An In atom (bonded to 5 O; to 6 O without the defect; 2.51 Å from the defect) at an O vacancy (charge +2; the missing O was bonded to 3 In and 2 Zn; nearest metals In at 2.3 Å, Zn at 2.5 Å, In at 2.5 Å, Zn at 2.5 Å and In at 2.6 Å) in amorphous phase of In-Ga-Zn-O with 4:1:1 cation stoichiometry was studied in HSE06 on r²SCAN geometries (remark: such values missed their lab check, which had only other elements; a learned potential made the glass; includes a lasting rearrangement of the glass), where its ¹¹⁵In C_Q equals 194 MHz.
Within HSE06 on r²SCAN geometries, an In atom (bonded to 5 O at 2.05 to 2.56 Å) in indium gallium oxide (amorphous, 1 In per 1 Ga) (defect-free, quenched sample 5) (remark: such values missed their lab check, which had only other elements; a learned potential made the glass) is found to have a ¹¹⁵In C_Q of -210 MHz.
Within DFT-r2SCAN, an In atom (bonded to 6 O; 3.98 Å from the defect) at an O vacancy with one H 3.6 Å away (charge -1; as H on metal; the missing O was bonded to 1 Ga and 3 Zn; the metals nearest to the vacant site are Zn at 1.2 Å, Ga at 1.6 Å, Zn at 2.4 Å, Ga at 3.0 Å and Ga at 3.5 Å) in amorphous In-Ga-Zn oxide (In:Ga:Zn = 1:3:2) (remark: such values missed their lab check, which had only other elements; a learned potential made the glass; metals trap two of the electrons, and in HSE06 such forms are almost never as stable as charge +1) is found to have a ¹¹⁵In C_Q of -343 MHz and an electric field gradient asymmetry parameter of 0.49.
Within DFT-r2SCAN, an In atom (bonded to 5 O; 3.36 Å from the defect) at an O vacancy with one H 4.2 Å away (charge -1; as H on metal; the missing O was bonded to 1 In and 3 Zn; the metals nearest to the vacant site are Ga at 1.5 Å, In at 1.8 Å, Zn at 2.5 Å, Zn at 2.6 Å and Zn at 3.3 Å) in amorphous In-Ga-Zn oxide (In:Ga:Zn = 1:1:4) (remark: such values missed their lab check, which had only other elements; a learned potential made the glass; metals trap two of the electrons, and in HSE06 such forms are almost never as stable as charge +1) is found to have a ¹¹⁵In C_Q of -161 MHz and an electric field gradient asymmetry parameter of 0.78.
An In atom (bonded to 5 O at 2.10 to 2.15 Å) in amorphous In-Zn oxide (In:Zn = 5:1) (defect-free, quenched sample 6) was studied in DFT-r2SCAN (remark: such values missed their lab check, which had only other elements; a learned potential made the glass), where its ¹¹⁵In C_Q equals 216 MHz and its electric field gradient asymmetry parameter equals 0.65.
Within DFT-r2SCAN, an In atom (bonded to 5 O; 2.90 Å from the defect) at interstitial H (charge +1; as a hydroxyl; nearest metals In at 2.5 Å, In at 2.7 Å, Ga at 2.7 Å, In at 2.7 Å and In at 2.9 Å) in indium gallium oxide (amorphous, 2 In per 1 Ga) (remark: such values missed their lab check, which had only other elements; a learned potential made the glass) is found to have a ¹¹⁵In C_Q of -271 MHz and an electric field gradient asymmetry parameter of 0.75.
Within HSE06 on r²SCAN geometries, an In atom (bonded to 4 O at 2.04 to 2.14 Å) in indium gallium oxide (amorphous, 3 In per 1 Ga) (defect-free, quenched sample 6) (remark: such values missed their lab check, which had only other elements; a learned potential made the glass) is found to have a ¹¹⁵In C_Q of 365 MHz.
An In atom (bonded to 5 O at 2.07 to 2.15 Å) in amorphous In-Ga-Zn oxide (In:Ga:Zn = 3:2:1) (defect-free, quenched sample 3) was studied in HSE06 on r²SCAN geometries (remark: such values missed their lab check, which had only other elements; a learned potential made the glass), where its ¹¹⁵In C_Q equals 206 MHz.
Within HSE06 on r²SCAN geometries, an In atom (bonded to 5 O at 2.06 to 2.29 Å) in indium zinc oxide (amorphous, 1 In per 2 Zn) (defect-free, quenched sample 4) (remark: such values missed their lab check, which had only other elements; a learned potential made the glass) is found to have a ¹¹⁵In C_Q of -78 MHz.
An In atom (bonded to 5 O; to 6 O without the defect; 2.43 Å from the defect) at an O vacancy (charge 0; the missing O was bonded to 2 In, 1 Ga and 1 Zn; nearest metals In at 2.3 Å, In at 2.4 Å, Zn at 2.5 Å, Ga at 3.0 Å and Zn at 3.2 Å) in amorphous phase of In-Ga-Zn-O with 2:1:3 cation stoichiometry was studied in LAK on r²SCAN geometries (remark: such values missed their lab check, which had only other elements; a learned potential made the glass), where its ¹¹⁵In C_Q equals 292 MHz.
Within HSE06 on r²SCAN geometries, an In atom (bonded to 5 O at 2.08 to 2.19 Å) in amorphous phase of In-Ga-Zn-O with 2:1:2 cation stoichiometry (defect-free, quenched sample 6) (remark: such values missed their lab check, which had only other elements; a learned potential made the glass) is found to have a ¹¹⁵In C_Q of -57 MHz.
An In atom (neighbours O at 2.05, 2.08, 2.16, 2.22 and 2.22 Å; nearest metal Zn at 2.97 Å; 2.37 Å from the defect) at an O vacancy (charge +2; the missing O was bonded to 1 In and 3 Zn; nearest metals Zn at 2.2 Å, Zn at 2.2 Å, Zn at 2.3 Å, In at 2.4 Å and Zn at 3.0 Å) in amorphous phase of In-Ga-Zn-O with 1:3:6 cation stoichiometry was studied in DFT-r2SCAN (remark: such values missed their lab check, which had only other elements; a learned potential made the glass; includes a lasting rearrangement of the glass), where its ¹¹⁵In C_Q equals -272 MHz and its electric field gradient asymmetry parameter equals 0.49.
An In atom (neighbours O at 2.04, 2.15, 2.16 and 2.28 Å; H at 1.86 Å; nearest metal Ga at 3.23 Å; 1.86 Å from the defect) at an O vacancy holding two H (charge 0; as two H on metals; the missing O was bonded to 2 In, 1 Ga and 1 Zn; nearest metals In at 2.0 Å, In at 2.2 Å, Ga at 2.3 Å, Zn at 2.8 Å and Ga at 3.3 Å) in amorphous phase of In-Ga-Zn-O with 3:1:2 cation stoichiometry was studied in HSE06 on r²SCAN geometries (remark: such values missed their lab check, which had only other elements; a learned potential made the glass; includes a lasting rearrangement of the glass), where its ¹¹⁵In C_Q equals 183 MHz and its electric field gradient asymmetry parameter equals 0.33.
Within LAK on r²SCAN geometries, an In atom (bonded to 5 O; to 6 O without the defect; 2.12 Å from the defect) at an O vacancy (charge 0; the missing O was bonded to 3 In and 1 Zn; nearest metals In at 1.6 Å, In at 2.1 Å, In at 2.4 Å, Zn at 2.7 Å and In at 3.7 Å) in indium zinc oxide (amorphous, 2 In per 1 Zn) (remark: such values missed their lab check, which had only other elements; a learned potential made the glass; it may ionize in a larger cell) is found to have a ¹¹⁵In C_Q of 184 MHz.
An In atom (bonded to 4 O; 3.47 Å from the defect) at interstitial H (charge +1; as a hydroxyl; nearest metals In at 2.4 Å, Zn at 2.5 Å, Zn at 2.6 Å, In at 2.6 Å and In at 2.6 Å) in amorphous phase of In-Ga-Zn-O with 3:1:1 cation stoichiometry was studied in HSE06 on r²SCAN geometries (remark: such values missed their lab check, which had only other elements; a learned potential made the glass), where its ¹¹⁵In C_Q equals -137 MHz.
An In atom (with a share of the trapped electrons; neighbours O at 2.14, 2.15 and 2.26 Å; nearest metal In at 2.85 Å; 2.05 Å from the defect) at an O vacancy (charge 0; the missing O was bonded to 3 In and 1 Zn; nearest metals In at 2.1 Å, In at 2.1 Å, Zn at 2.6 Å, In at 2.9 Å and Zn at 3.7 Å) in amorphous In-Ga-Zn oxide (In:Ga:Zn = 10:1:1) was studied in DFT-r2SCAN (remark: such values missed their lab check, which had only other elements; a learned potential made the glass; the sign means little, as η is near 1), where its ¹¹⁵In C_Q equals 347 MHz and its electric field gradient asymmetry parameter equals 0.89.
Within HSE06 on r²SCAN geometries, an In atom (bonded to 6 O at 2.10 to 2.42 Å) in amorphous phase of In-Ga-Zn-O with 5:1:3 cation stoichiometry (defect-free, quenched sample 5) (remark: such values missed their lab check, which had only other elements; a learned potential made the glass) is found to have a ¹¹⁵In C_Q of -174 MHz.
Within DFT-r2SCAN, an In atom (bonded to 5 O; 2.51 Å from the defect) at an O vacancy holding two H (charge 0; as two H on metals; the missing O was bonded to 1 In, 1 Ga and 2 Zn; nearest metals Ga at 1.6 Å, Zn at 1.9 Å, In at 2.5 Å, Zn at 2.7 Å and Zn at 3.4 Å) in amorphous In-Ga-Zn oxide (In:Ga:Zn = 4:2:3) (remark: such values missed their lab check, which had only other elements; a learned potential made the glass) is found to have a ¹¹⁵In C_Q of -161 MHz and an electric field gradient asymmetry parameter of 0.67.
Within HSE06 on r²SCAN geometries, an In atom (with a share of the trapped electrons; neighbours O at 2.07, 2.12 and 2.35 Å; nearest metal Zn at 2.63 Å; 3.38 Å from the defect) at interstitial H (charge -1; as a hydroxyl; nearest metals Zn at 2.4 Å, Zn at 2.5 Å, Zn at 2.6 Å, Zn at 2.8 Å and In at 3.3 Å) in indium zinc oxide (amorphous, 1 In per 1 Zn) (remark: such values missed their lab check, which had only other elements; a learned potential made the glass; it may ionize in a larger cell; metals trap two of the electrons, and in HSE06 such forms are almost never as stable as charge +1; the sign means little, as η is near 1) is found to have a ¹¹⁵In C_Q of -397 MHz and an electric field gradient asymmetry parameter of 0.83.
An In atom (bonded to 5 O; to 6 O without the defect; 2.38 Å from the defect) at an O vacancy holding two H (charge +2; as one H on metal and a hydroxyl; the missing O was bonded to 1 In, 1 Ga and 2 Zn; nearest metals Zn at 1.9 Å, Zn at 2.0 Å, Ga at 2.2 Å, In at 2.4 Å and Ga at 3.5 Å) in amorphous In-Ga-Zn oxide (In:Ga:Zn = 1:4:1) was studied in DFT-r2SCAN (remark: such values missed their lab check, which had only other elements; a learned potential made the glass; the structure isn't a minimum in HSE06), where its ¹¹⁵In C_Q equals 273 MHz and its electric field gradient asymmetry parameter equals 0.48.
An In atom (bonded to 4 O; 3.87 Å from the defect) at an O vacancy with one H 4.0 Å away (charge -1; as H on metal; the missing O was bonded to 2 In and 1 Ga; the metals nearest to the vacant site are Zn at 1.7 Å, In at 2.0 Å, In at 2.5 Å, Zn at 3.0 Å and Ga at 3.5 Å) in amorphous InGaZnO4 (cooled at 270 K/ps) was studied in HSE06 on r²SCAN geometries (remark: such values missed their lab check, which had only other elements; a learned potential made the glass; it may ionize in a larger cell; metals trap two of the electrons, and in HSE06 such forms are almost never as stable as charge +1), where its ¹¹⁵In C_Q equals 203 MHz.
Within HSE06 on r²SCAN geometries, an In atom (bonded to 6 O; 3.44 Å from the defect) at an O vacancy holding two H (charge 0; as two H on metals; the missing O was bonded to 4 In; nearest metals In at 2.1 Å, In at 2.2 Å, In at 2.4 Å, In at 2.9 Å and In at 3.9 Å) in In2O3 (amorphous) (remark: such values missed their lab check, which had only other elements; a learned potential made the glass) is found to have a ¹¹⁵In C_Q of 110 MHz.